Calculated properties

With r2SCAN meta-GGA, we obtain for an In atom (with a share of the trapped electrons; neighbours O at 2.14, 2.21, 2.25 and 2.40 Å; nearest metal Ga at 2.89 Å; 1.68 Å from the defect) at an O vacancy (charge 0; the missing O was bonded to 2 In and 1 Ga; nearest metals Ga at 1.6 Å, In at 1.7 Å, In at 2.2 Å, Zn at 3.8 Å and In at 3.9 Å) in amorphous oxide with a metal composition of In:Ga:Zn = 2:1:1 (remark: such values missed their lab check, which had only other elements; a learned potential made the glass) a ¹¹⁵In quadrupole coupling C_Q (eQV_zz/h) of -291 MHz and a η (EFG) of 0.07. With HSE06 on r²SCAN geometries, we obtain for an In atom (bonded to 6 O; 3.41 Å from the defect) at interstitial H (charge +1; as a hydroxyl; nearest metals In at 2.6 Å, In at 2.6 Å, In at 2.7 Å, In at 3.1 Å and In at 3.3 Å) in In$_{2}$O$_{3}$ in the amorphous phase (remark: such values missed their lab check, which had only other elements; a learned potential made the glass) a ¹¹⁵In quadrupole coupling C_Q (eQV_zz/h) of 203 MHz. Calculations on an In atom (bonded to 6 O; to 5 O without the defect; 2.97 Å from the defect) at an O vacancy holding two H (charge +2; as one H on metal and a hydroxyl; the missing O was bonded to 1 In and 2 Ga; nearest metals In at 2.0 Å, Ga at 2.2 Å, Ga at 2.2 Å, Ga at 3.2 Å and In at 3.3 Å) in amorphous In-Ga oxide (In:Ga = 1:1) with LAK on r²SCAN geometries (remark: such values missed their lab check, which had only other elements; a learned potential made the glass; the structure isn't a minimum in HSE06) yield a ¹¹⁵In quadrupole coupling C_Q (eQV_zz/h) of -312 MHz. Calculations on an In atom (bonded to 4 O; to 5 O without the defect; 2.42 Å from the defect) at an O vacancy (charge +2; the missing O was bonded to 1 In, 2 Ga and 1 Zn; nearest metals In at 2.4 Å, Ga at 2.5 Å, Zn at 2.5 Å, Ga at 2.7 Å and Ga at 3.3 Å) in a-InGaZnO$_{4}$ (low density, 5.53 g/cc) with LAK on r²SCAN geometries (remark: such values missed their lab check, which had only other elements; a learned potential made the glass) yield a ¹¹⁵In quadrupole coupling C_Q (eQV_zz/h) of -289 MHz. With HSE06 on r²SCAN geometries, we obtain for an In atom (neighbours O at 2.04, 2.05, 2.10, 2.21 and 2.30 Å; nearest metal In at 3.06 Å; 2.0 Å from the defect) at an O vacancy (charge +2; the missing O was bonded to 4 In; nearest metals In at 2.0 Å, In at 2.3 Å, In at 2.4 Å, In at 2.4 Å and Ga at 3.3 Å) in amorphous oxide with a metal composition of In:Ga:Zn = 3:1:2 (remark: such values missed their lab check, which had only other elements; a learned potential made the glass; includes a lasting rearrangement of the glass) a ¹¹⁵In quadrupole coupling C_Q (eQV_zz/h) of -216 MHz and a η (EFG) of 0.15. Calculations on an In atom (bonded to 6 O; 3.65 Å from the defect) at an O vacancy holding two H (charge 0; as two H on metals; the missing O was bonded to 1 In and 3 Ga; nearest metals Ga at 2.1 Å, Ga at 2.1 Å, In at 2.3 Å, Ga at 2.8 Å and In at 3.5 Å) in a-In-Ga-O (cation ratio In:Ga = 1:5) with LAK on r²SCAN geometries (remark: such values missed their lab check, which had only other elements; a learned potential made the glass) yield a ¹¹⁵In quadrupole coupling C_Q (eQV_zz/h) of 180 MHz. With r²SCAN with semicore states, we obtain for an In atom (bonded to 5 O at 2.05 to 2.19 Å) (the higher in coupling of 2 such) in amorphous oxide with a metal composition of In:Ga:Zn = 4:1:1 (quenched structure 4, no defects) (remark: such values missed their lab check, which had only other elements; a learned potential made the glass) a ¹¹⁵In quadrupole coupling C_Q (eQV_zz/h) of 115 MHz. Calculations on an In atom (bonded to 5 O at 2.12 to 2.17 Å) in amorphous In-Ga-Zn oxide (In:Ga:Zn = 3:1:1) (defect-free, quenched sample 3) with r²SCAN with semicore states (remark: such values missed their lab check, which had only other elements; a learned potential made the glass) yield a ¹¹⁵In quadrupole coupling C_Q (eQV_zz/h) of 250 MHz. Calculations on an In atom (with a share of the trapped electrons; neighbours O at 2.07, 2.18 and 2.22 Å; nearest metal In at 2.84 Å; 1.69 Å from the defect) at an O vacancy (charge 0; the missing O was bonded to 4 In; nearest metals In at 1.7 Å, In at 1.8 Å, In at 2.5 Å, Zn at 2.9 Å and In at 2.9 Å) in amorphous In-Zn oxide (In:Zn = 1:2) with HSE06 on r²SCAN geometries (remark: such values missed their lab check, which had only other elements; a learned potential made the glass; includes a lasting rearrangement of the glass) yield a ¹¹⁵In quadrupole coupling C_Q (eQV_zz/h) of -364 MHz and a η (EFG) of 0.86. Calculations on an In atom (bonded to 6 O; 2.98 Å from the defect) at interstitial H (charge -1; as a hydroxyl; nearest metals Zn at 2.2 Å, In at 2.4 Å, Zn at 2.5 Å, In at 2.6 Å and Zn at 2.6 Å) in a-In-Zn-O (cation ratio In:Zn = 1:3) with HSE06 on r²SCAN geometries (remark: such values missed their lab check, which had only other elements; a learned potential made the glass; it may ionize in a larger cell; metals trap two of the electrons, and in HSE06 such forms are almost never as stable as charge +1; includes a lasting rearrangement of the glass; the sign means little, as η is near 1) yield a ¹¹⁵In quadrupole coupling C_Q (eQV_zz/h) of -82 MHz. With HSE06 on r²SCAN geometries, we obtain for an In atom (bonded to 6 O at 2.12 to 2.23 Å) in amorphous In-Ga-Zn oxide (In:Ga:Zn = 4:2:3) (defect-free, quenched sample 5) (remark: such values missed their lab check, which had only other elements; a learned potential made the glass) a ¹¹⁵In quadrupole coupling C_Q (eQV_zz/h) of -120 MHz. Calculations on an In atom (bonded to 5 O; 3.93 Å from the defect) at an O vacancy holding two H (charge 0; as two H on metals; the missing O was bonded to 1 In, 1 Ga and 2 Zn; nearest metals Ga at 1.9 Å, Zn at 2.1 Å, Zn at 2.1 Å, In at 2.4 Å and Zn at 3.3 Å) in amorphous In-Ga-Zn oxide (In:Ga:Zn = 2:1:3) with r2SCAN meta-GGA (remark: such values missed their lab check, which had only other elements; a learned potential made the glass) yield a ¹¹⁵In quadrupole coupling C_Q (eQV_zz/h) of -303 MHz and a η (EFG) of 0.48.